MnCoFe$_{2}$Pt$_{4}$Pd$_{2}$Ni$_{2}$ in Pm was studied in hybrid DFT (HSE06) (remark: doubtful: it includes the strain energy of another functional's geometry), where its energy of formation equals -0.32 eV per atom.